revM11 predicts that ordered BeZnS0.5Te1.5 [No. 160] (+1.12% shear strain between [11-20] and [0001]) has a theoretical smallest direct gap of 6.835 eV.
PBEsol gives MnFe3Si4 [No. 146] (-0.8% biaxial strain in the (0001) plane) a lattice constant a of 6.221 Å, a lattice constant c of 7.724 Å, a density of 6.443 g/cm³, a mean distance to the nearest neighbour of 2.261 Å, a shortest distance from Fe to its first shell of neighbours of 2.253 Å and a longest distance from Fe to its first shell of neighbours of 2.727 Å.
HSE06 gives LuNiSi [No. 109] a formation energy of -0.82 eV per atom.
PBEsol+DMFT gives Co3Al2 [P4/mmm] (+1.5% biaxial strain in the (001) plane) a largest lasting moment of a d shell in the paramagnet of 1.559 μB and a largest instantaneous moment of a d shell of 1.860 μB.
SevenNet-0+D3(BJ) (machine-learned potential) gives ordered Zn0.5Cd0.5H2F4 [No. 22] (remark: without LO-TO splitting) a highest zone-center phonon of 1606 cm⁻¹.
HSE12s predicts that NpNi2Ge2 [No. 139] (remark: not the ground state) has a magnetic moment of 0.67 μB per atom.
PBEsol+DMFT gives Sr2Co3O5 [Cmmm] a largest lasting moment of a d shell in the paramagnet of 2.841 μB and a largest instantaneous moment of a d shell of 2.886 μB.
WC gives GeSn8C [No. 160] a density of states within about 0.2 eV of the Fermi level of 0.210 states/eV per atom.